First-principles data

crystal; system; method; remark; result
missing O atom near the interface of an Al2O3 film on Al0.25Ga0.75N(0001); 0.8 Å into the amorphous Al2O3 from interface 1, the Ga face, (0001), of Al0.25Ga0.75N against Al2O3, at a site bonded to 2 Al + 1 Ga; HSE06 hybrid DFT; "one site in one model; a metastable level; this method missed its lab check; includes rebonding"; "vertical CTL from q = +1 to q = 0 with respect to the Al0.25Ga0.75N VBM 3.59 eV; Franck-Condon relaxation energy in charge state 0 after the vertical transition from +1 1.27 eV; vertical CTL from q = 0 to q = +1 with respect to the Al0.25Ga0.75N VBM 0.75 eV; Franck-Condon relaxation energy in charge state +1 after the vertical transition from 0 1.57 eV; mass-weighted displacement ΔQ between charge states +1 and 0 4.1 amu^½ Å"
N vacancy near the Si3N4/polar-Al0.25Ga0.75N interfaces; 1.2 Å into the amorphous Si3N4 from interface 1, the metal face, (0001), of Al0.25Ga0.75N against Si3N4, at a site bonded to 1 Ga + 2 Si; HSE06 hybrid DFT; "one site in one model; a metastable level; this method missed its lab check"; "vertical CTL from q = +3 to q = +2 with respect to the Al0.25Ga0.75N VBM 3.09 eV; Franck-Condon relaxation energy in charge state +2 after the vertical transition from +3 1.74 eV; mass-weighted displacement ΔQ between charge states +3 and +2 4.2 amu^½ Å"